DFT (r2SCAN) run on CsNbO3 [P4mm] (remark: doubtful) finished: electron effective mass = 0.53 m_e
DFT (r2SCAN) run on Al₃As₂P [P3m1] finished: electron effective mass = 0.32 m_e
DFT (r2SCAN) run on AgScOSe [P4/nmm] finished: electron effective mass = 0.28 m_e
r2SCAN+D3(BJ) run on La5YO9 [P31m] finished: electron effective mass = 1.25 m_e